Relaxed structures from a DFT study of Cu on Ga's site at the Ga core of the 30° Shockley partial in GaP (F-43m)

They can include metastable forms and reference structures, such as a clean host or a free molecule. Learned potentials proposed many of the starting structures, and made any amorphous part.

The defect in the dipole's cell (CuGa287P288, charge +1, net moment 1 μB), relaxed in r2SCAN:
576
Lattice="20.6184 -18.908 0.9328 19.5518 18.908 -0.8187 0 0 15.4207" pbc="T T T"
P 12.014 9.048 -0.341
Ga 27.623 9.818 -0.272
P 16.531 5.899 -0.171
Ga 25.437 6.673 -0.189
P 18.738 9.035 -0.157
P 25.41 9.028 -0.198
Ga 14.258 9.827 -0.225
Ga 20.965 9.816 -0.151
P 14.283 12.197 -0.206
P 21.069 2.742 -0.055
Ga 16.596 3.542 -0.104
Ga 23.284 3.53 -0.079
P 23.222 5.887 -0.136
Ga 18.763 6.676 -0.139
P 20.968 12.176 -0.122
Ga 16.527 12.974 -0.132
Ga 23.189 12.958 -0.147
P 16.588 15.337 -0.053
P 23.212 15.318 -0.078
Ga 18.833 16.134 -0.027
P 12.472 -0.444 0.142
P 18.97 -0.399 0.074
Ga 14.626 0.396 0.057
Ga 21.185 0.385 0.063
Ga 25.835 -2.744 0.248
Ga 12.493 -2.811 0.278
P 28.17 -6.665 0.395
Ga 10.316 -6.064 0.449
P 30.428 -3.429 0.405
Ga 30.405 -5.825 0.49
P 10.347 -3.749 0.455
P 8.072 -6.748 0.571
Ga 5.864 -2.793 0.684
Ga 32.703 -2.687 0.772
P 5.908 -0.415 0.819
Ga 3.76 0.423 0.922
P 39.639 -0.405 1.055
P 32.955 -0.323 1.089
Ga 37.436 0.4 1.108
P 4.062 2.772 1.149
Ga 6.332 3.541 1.216
P 6.386 5.904 1.319
Ga 33.174 3.596 1.401
P 33.205 5.948 1.461
Ga 8.64 6.661 1.502
P 9.214 -0.606 1.614
Cu 30.984 0.522 1.567
P 10.986 2.696 1.626
P 31.004 2.774 1.591
Ga 28.766 6.708 1.618
P 28.749 9.057 1.636
Ga 10.893 9.859 1.562
Ga 13.213 3.531 1.736
P 13.161 5.893 1.661
P 26.559 5.904 1.732
Ga 15.399 6.68 1.741
P 15.384 9.044 1.715
Ga 24.298 9.811 1.737
P 17.722 2.747 1.847
Ga 26.604 3.546 1.777
P 19.882 5.889 1.797
Ga 22.105 6.672 1.788
P 22.078 9.03 1.773
Ga 17.62 9.822 1.767
P 17.635 12.184 1.795
P 24.294 12.167 1.762
Ga 19.867 12.969 1.815
P 24.403 2.744 1.854
Ga 19.945 3.531 1.858
P 19.919 15.331 1.892
Ga 22.146 16.129 1.877
P 15.65 -0.401 2.038
P 22.333 -0.403 1.993
P 29.005 -0.312 2.018
Ga 11.305 0.372 1.995
Ga 17.86 0.392 1.999
Ga 24.548 0.387 1.965
P 18.019 -16.139 2.105
Ga 20.244 -15.342 2.079
P 20.236 -3.543 2.114
Ga 15.778 -2.76 2.136
Ga 22.46 -2.76 2.12
P 20.302 -12.98 2.158
Ga 15.873 -12.185 2.209
Ga 22.534 -12.194 2.172
P 15.869 -9.829 2.239
P 22.555 -9.831 2.202
Ga 18.092 -9.044 2.2
Ga 24.791 -9.048 2.249
P 18.068 -6.686 2.187
P 24.785 -6.682 2.226
Ga 20.292 -5.902 2.175
P 13.573 -3.565 2.222
P 26.992 -3.518 2.214
Ga 13.613 -5.925 2.261
Ga 27.023 -5.889 2.297
Ga 9.191 -2.894 2.306
Ga 29.228 -2.672 2.268
P 29.279 -9.864 2.396
Ga 11.419 -9.081 2.367
P 11.405 -6.731 2.396
P 31.528 -6.663 2.448
Ga 6.957 -5.966 2.509
Ga 33.777 -5.9 2.637
P 6.975 -3.614 2.558
Ga 7.215 0.388 2.627
P 33.825 -3.523 2.707
Ga 36.093 -2.765 2.81
P 2.734 -0.41 2.855
Ga 0.538 0.404 2.907
P 36.283 -0.4 3.012
Ga 34.091 0.436 3.023
P 7.501 2.708 3.132
P 34.26 2.79 3.303
Ga 32.101 6.708 3.41
Ga 9.781 3.443 3.479
Ga 29.878 3.6 3.486
P 9.775 5.834 3.461
P 29.878 5.948 3.531
P 12.014 9.045 3.515
Ga 12.013 6.663 3.564
Ga 14.254 9.834 3.628
Ga 27.632 9.827 3.575
P 14.273 12.207 3.646
P 14.35 2.742 3.706
P 27.703 2.772 3.72
P 16.526 5.891 3.684
P 23.226 5.891 3.715
Ga 18.759 6.673 3.717
Ga 25.44 6.683 3.662
P 18.739 9.034 3.697
P 25.415 9.038 3.655
Ga 20.968 9.818 3.704
P 20.979 12.18 3.731
Ga 16.519 12.975 3.721
Ga 23.205 12.968 3.706
P 21.072 2.744 3.796
Ga 16.586 3.53 3.754
Ga 23.283 3.533 3.772
P 16.572 15.338 3.801
P 23.258 15.332 3.773
Ga 18.814 16.132 3.828
P 19.003 -0.403 3.918
P 25.621 -0.406 3.942
Ga 14.474 0.391 3.935
Ga 21.208 0.387 3.904
Ga 27.799 0.416 3.861
P 21.338 -16.138 4.002
Ga 16.926 -15.336 4.05
Ga 23.577 -15.341 4.017
Ga 19.114 -2.76 4.032
P 12.231 -0.42 4.04
P 16.968 -12.976 4.125
P 23.643 -12.981 4.103
Ga 19.192 -12.19 4.093
P 19.202 -9.83 4.125
Ga 21.431 -9.047 4.126
P 21.413 -6.686 4.111
Ga 16.953 -5.909 4.116
Ga 23.645 -5.908 4.139
P 16.901 -3.551 4.059
P 23.592 -3.547 4.072
Ga 12.44 -2.774 4.137
Ga 25.822 -2.761 4.107
Ga 25.885 -12.202 4.169
P 25.915 -9.835 4.19
Ga 14.759 -9.057 4.179
P 14.737 -6.703 4.173
P 12.545 -9.857 4.261
Ga 28.158 -9.052 4.298
P 28.166 -6.672 4.252
Ga 10.261 -5.906 4.312
Ga 30.405 -5.854 4.345
P 10.223 -3.515 4.324
P 30.421 -3.462 4.26
P 8.063 -6.727 4.423
Ga 5.938 -2.794 4.533
Ga 32.693 -2.756 4.641
P 6.189 -0.426 4.629
Ga 3.943 0.395 4.744
P 39.568 -0.406 4.913
P 32.953 -0.389 4.959
Ga 37.368 0.407 4.967
P 4.093 2.758 4.995
Ga 6.35 3.529 5.057
P 6.396 5.896 5.163
Ga 33.211 3.621 5.264
P 33.206 5.962 5.327
Ga 30.951 0.633 5.38
Ga 8.644 6.659 5.35
Ga 10.893 9.855 5.418
P 10.945 2.671 5.506
P 30.978 2.916 5.454
P 13.15 5.876 5.521
Ga 28.758 6.711 5.476
P 28.747 9.059 5.483
Ga 13.194 3.507 5.601
Ga 26.585 3.557 5.642
P 26.551 5.91 5.588
Ga 15.391 6.671 5.594
Ga 22.106 6.67 5.643
P 15.38 9.038 5.565
P 22.077 9.027 5.628
Ga 17.618 9.818 5.619
Ga 24.297 9.806 5.593
P 17.636 12.181 5.644
P 24.289 12.161 5.623
P 17.727 2.747 5.698
P 24.389 2.746 5.711
Ga 19.949 3.531 5.712
P 19.884 5.888 5.651
Ga 19.869 12.968 5.664
P 19.924 15.331 5.733
Ga 22.152 16.134 5.715
P 15.671 -0.406 5.834
P 28.959 -0.393 5.837
Ga 17.875 0.392 5.82
Ga 24.492 0.39 5.841
Ga 20.232 -15.34 5.937
P 22.295 -0.408 5.859
P 18.003 -16.138 5.966
P 20.294 -12.98 6.015
Ga 22.526 -12.191 6.029
P 18.065 -6.686 6.048
Ga 20.289 -5.905 6.034
P 13.576 -3.57 6.043
P 20.229 -3.546 5.975
Ga 15.78 -2.764 5.975
Ga 22.451 -2.764 5.98
Ga 11.178 0.362 6.045
Ga 15.874 -12.177 6.069
P 15.869 -9.824 6.101
P 22.55 -9.83 6.058
Ga 24.787 -9.051 6.107
Ga 18.091 -9.043 6.058
P 24.78 -6.687 6.083
Ga 13.617 -5.929 6.1
P 26.983 -3.532 6.074
Ga 29.23 -2.748 6.138
P 29.28 -9.868 6.249
Ga 11.419 -9.085 6.188
P 11.408 -6.737 6.186
Ga 27.018 -5.901 6.157
P 31.528 -6.67 6.308
Ga 6.952 -5.977 6.375
Ga 9.159 -2.892 6.373
Ga 33.776 -5.905 6.503
P 6.952 -3.63 6.451
P 33.816 -3.533 6.586
P 2.761 -0.402 6.64
Ga 36.083 -2.768 6.669
Ga 0.556 0.404 6.706
Ga 7.087 0.406 6.68
P 36.236 -0.399 6.879
Ga 34.033 0.436 6.993
P 7.465 2.735 7.009
P 9.159 -0.6 7.06
P 34.237 2.792 7.18
Ga 9.758 3.463 7.348
P 9.767 5.846 7.319
Ga 32.091 6.733 7.278
Ga 29.856 3.627 7.431
P 29.868 5.969 7.393
Ga 12.01 6.665 7.42
P 12.014 9.044 7.371
Ga 27.624 9.816 7.428
P 16.532 5.899 7.538
Ga 25.435 6.676 7.526
P 25.41 9.029 7.512
Ga 14.258 9.826 7.482
P 14.282 12.195 7.499
P 14.373 2.742 7.56
P 27.69 2.776 7.569
Ga 16.597 3.541 7.606
Ga 23.279 3.531 7.637
P 23.22 5.888 7.574
Ga 18.763 6.676 7.571
P 18.738 9.035 7.552
Ga 20.966 9.815 7.559
P 20.968 12.175 7.586
Ga 16.527 12.972 7.572
Ga 23.189 12.957 7.562
P 16.589 15.335 7.646
P 23.213 15.316 7.63
Ga 27.805 0.428 7.73
P 21.066 2.742 7.656
Ga 18.833 16.134 7.676
P 21.344 -16.14 7.845
P 18.964 -0.4 7.783
P 25.622 -0.404 7.769
Ga 14.628 0.396 7.768
Ga 21.177 0.385 7.772
Ga 16.912 -15.339 7.912
Ga 23.584 -15.345 7.859
P 23.645 -12.984 7.949
P 16.884 -3.544 7.917
P 23.589 -3.549 7.926
Ga 19.101 -2.757 7.889
P 12.473 -0.444 7.853
P 16.962 -12.979 7.983
Ga 19.188 -12.193 7.952
Ga 25.89 -12.213 8.018
P 19.202 -9.833 7.981
P 25.916 -9.843 8.044
Ga 14.75 -9.046 8.037
Ga 21.43 -9.049 7.984
P 14.724 -6.69 8.031
P 21.413 -6.689 7.967
Ga 16.943 -5.903 7.974
Ga 23.643 -5.909 7.995
Ga 12.494 -2.811 7.987
Ga 25.816 -2.759 7.966
P 12.527 -9.823 8.119
P 28.165 -6.678 8.11
P 30.425 -3.466 8.131
Ga 28.158 -9.058 8.153
Ga 10.317 -6.064 8.158
Ga 30.405 -5.856 8.205
P 10.348 -3.749 8.164
P 8.072 -6.749 8.275
Ga 5.866 -2.795 8.393
Ga 32.695 -2.704 8.519
P 5.91 -0.417 8.526
Ga 3.763 0.422 8.626
P 39.628 -0.404 8.745
Ga 37.422 0.401 8.794
P 32.849 -0.35 8.889
P 4.064 2.771 8.858
Ga 6.333 3.54 8.927
P 6.386 5.902 9.029
Ga 33.163 3.612 9.144
P 33.202 5.957 9.182
Ga 8.64 6.659 9.213
P 9.215 -0.606 9.324
P 10.987 2.695 9.337
P 30.953 2.886 9.328
Ga 28.751 6.737 9.335
P 28.743 9.077 9.344
Ga 10.894 9.854 9.275
Ga 13.214 3.53 9.447
P 13.161 5.893 9.373
P 26.555 5.905 9.446
P 15.384 9.043 9.423
Ga 24.299 9.811 9.449
Ga 26.601 3.546 9.519
P 19.883 5.89 9.508
Ga 15.399 6.679 9.45
Ga 22.106 6.671 9.502
P 22.078 9.03 9.484
Ga 17.621 9.821 9.476
P 17.636 12.183 9.502
P 24.294 12.167 9.473
Ga 19.868 12.969 9.523
P 28.879 -0.395 9.648
P 17.723 2.748 9.559
P 24.399 2.746 9.57
Ga 19.946 3.531 9.572
P 19.919 15.33 9.596
Ga 22.147 16.129 9.584
P 15.652 -0.4 9.749
P 22.312 -0.406 9.707
Ga 11.306 0.371 9.706
Ga 17.863 0.393 9.713
Ga 24.516 0.389 9.691
P 18.012 -16.142 9.813
Ga 20.239 -15.344 9.786
P 20.231 -3.545 9.825
Ga 15.779 -2.758 9.847
Ga 22.453 -2.763 9.835
P 20.298 -12.983 9.868
Ga 15.867 -12.178 9.925
Ga 22.53 -12.198 9.882
P 22.55 -9.836 9.913
Ga 18.09 -9.043 9.911
P 18.066 -6.686 9.898
P 24.776 -6.693 9.937
Ga 20.289 -5.903 9.887
P 13.574 -3.562 9.933
P 26.968 -3.542 9.928
P 15.869 -9.824 9.951
Ga 24.785 -9.056 9.96
Ga 13.613 -5.921 9.972
Ga 27.011 -5.905 10.011
Ga 9.191 -2.895 10.016
Ga 29.197 -2.72 9.977
Ga 30.935 0.627 9.961
P 29.279 -9.868 10.108
Ga 11.42 -9.074 10.08
P 11.406 -6.726 10.107
P 31.533 -6.672 10.163
Ga 6.959 -5.969 10.218
P 6.976 -3.616 10.268
Ga 7.214 0.387 10.337
Ga 33.785 -5.913 10.351
P 33.842 -3.549 10.422
Ga 36.108 -2.776 10.516
P 2.737 -0.41 10.555
Ga 0.542 0.405 10.6
P 36.338 -0.416 10.707
Ga 34.148 0.371 10.786
P 7.501 2.707 10.842
P 34.254 2.757 11.016
Ga 32.099 6.724 11.132
Ga 9.78 3.443 11.19
P 9.775 5.834 11.172
P 12.014 9.044 11.229
Ga 29.886 3.696 11.272
P 29.861 6.017 11.254
Ga 12.012 6.663 11.276
Ga 14.257 9.827 11.34
Ga 27.632 9.83 11.292
P 14.35 2.742 11.418
P 27.729 2.758 11.429
P 16.526 5.892 11.395
P 23.228 5.891 11.429
Ga 18.759 6.674 11.428
Ga 25.443 6.683 11.38
P 18.739 9.036 11.408
P 25.416 9.039 11.368
Ga 20.968 9.819 11.415
P 14.279 12.196 11.358
P 20.978 12.182 11.442
Ga 16.523 12.969 11.432
Ga 23.204 12.969 11.417
P 21.074 2.745 11.51
Ga 16.587 3.531 11.466
Ga 23.286 3.532 11.492
P 16.582 15.33 11.51
P 23.256 15.334 11.483
Ga 18.821 16.129 11.536
P 19.005 -0.401 11.635
P 25.61 -0.405 11.647
Ga 14.475 0.392 11.647
Ga 21.211 0.388 11.627
Ga 27.805 0.378 11.598
P 21.339 -16.138 11.706
Ga 23.577 -15.341 11.724
Ga 19.115 -2.758 11.745
Ga 16.911 -15.343 11.759
P 16.966 -12.981 11.834
P 23.644 -12.981 11.812
Ga 19.189 -12.193 11.804
P 19.201 -9.831 11.835
Ga 21.429 -9.048 11.837
P 21.411 -6.688 11.822
Ga 16.955 -5.905 11.828
P 16.902 -3.548 11.771
P 23.587 -3.55 11.783
Ga 12.441 -2.773 11.848
Ga 25.815 -2.757 11.824
P 12.232 -0.419 11.751
Ga 25.886 -12.201 11.879
P 25.917 -9.834 11.9
Ga 14.761 -9.049 11.891
P 14.74 -6.696 11.884
Ga 23.642 -5.909 11.85
P 12.549 -9.844 11.974
Ga 28.16 -9.048 12.008
P 28.172 -6.668 11.961
Ga 10.261 -5.904 12.023
P 10.223 -3.514 12.035
P 30.441 -3.443 11.964
P 8.063 -6.724 12.136
Ga 30.411 -5.834 12.052
Ga 5.936 -2.795 12.243
P 6.185 -0.427 12.339
Ga 32.738 -2.734 12.353
Ga 3.938 0.395 12.453
Ga 31.021 0.622 12.456
P 39.603 -0.41 12.615
P 33.083 -0.412 12.733
Ga 37.416 0.404 12.665
P 4.092 2.758 12.704
Ga 6.349 3.53 12.767
P 6.396 5.898 12.873
Ga 33.197 3.61 12.972
P 33.215 5.956 13.035
P 31.001 2.87 13.14
Ga 8.645 6.662 13.061
Ga 10.892 9.865 13.129
P 10.944 2.671 13.217
P 13.15 5.877 13.232
Ga 28.756 6.725 13.208
P 28.745 9.07 13.209
Ga 13.193 3.507 13.312
Ga 26.61 3.542 13.346
P 26.556 5.902 13.3
Ga 15.391 6.671 13.307
P 15.38 9.037 13.279
P 22.077 9.028 13.339
Ga 17.619 9.819 13.332
Ga 24.297 9.808 13.305
P 24.288 12.162 13.334
P 17.727 2.748 13.41
P 24.404 2.746 13.425
Ga 19.949 3.532 13.424
P 19.884 5.89 13.362
Ga 22.107 6.671 13.354
P 17.636 12.182 13.359
Ga 19.869 12.969 13.376
P 19.923 15.332 13.447
Ga 22.151 16.135 13.428
P 15.672 -0.405 13.546
P 29.083 -0.33 13.497
Ga 17.876 0.393 13.534
Ga 20.235 -15.338 13.643
P 22.316 -0.404 13.578
Ga 24.523 0.389 13.566
P 18.011 -16.137 13.667
P 20.298 -12.978 13.723
Ga 22.529 -12.188 13.738
Ga 20.291 -5.902 13.745
P 20.233 -3.543 13.687
Ga 15.78 -2.763 13.686
Ga 22.456 -2.76 13.693
Ga 15.876 -12.175 13.778
P 15.873 -9.822 13.81
P 22.553 -9.827 13.768
Ga 18.094 -9.04 13.769
Ga 24.79 -9.045 13.816
P 18.068 -6.683 13.759
P 24.787 -6.68 13.792
Ga 13.617 -5.926 13.812
P 13.576 -3.568 13.754
P 27 -3.516 13.776
Ga 29.237 -2.672 13.816
Ga 11.176 0.363 13.755
Ga 11.419 -9.08 13.901
P 11.408 -6.733 13.899
Ga 27.025 -5.883 13.861
P 29.281 -9.864 13.96
P 31.528 -6.658 14.018
Ga 6.951 -5.977 14.089
Ga 9.158 -2.891 14.084
Ga 33.782 -5.912 14.214
P 6.951 -3.63 14.164
P 33.839 -3.547 14.292
Ga 36.102 -2.769 14.379
P 2.763 -0.401 14.355
Ga 0.559 0.405 14.424
Ga 7.083 0.406 14.391
P 36.341 -0.41 14.585
Ga 34.161 0.413 14.665
P 7.463 2.736 14.719
P 9.157 -0.599 14.77
P 34.267 2.782 14.873
P 9.766 5.847 15.029
Ga 32.094 6.727 14.978
Ga 9.757 3.464 15.058
Ga 29.914 3.573 15.114
P 29.885 5.936 15.105
Ga 12.009 6.668 15.13
P 14.372 2.742 15.27
P 27.722 2.772 15.276
Ga 27.929 0.423 15.433
P 25.702 -0.389 15.482
P 21.344 -16.137 15.555
Ga 16.924 -15.336 15.617
Ga 23.585 -15.343 15.569
P 16.886 -3.543 15.628
P 23.604 -3.539 15.635
Ga 19.103 -2.756 15.6
P 16.973 -12.976 15.69
P 23.647 -12.982 15.659
Ga 19.195 -12.189 15.661
Ga 25.892 -12.209 15.728
P 19.207 -9.829 15.691
Ga 14.751 -9.048 15.746
Ga 21.435 -9.044 15.693
P 14.725 -6.691 15.742
P 21.42 -6.683 15.677
Ga 16.944 -5.903 15.684
Ga 23.652 -5.9 15.703
P 12.529 -9.826 15.828
P 25.919 -9.837 15.753
Ga 28.161 -9.048 15.862
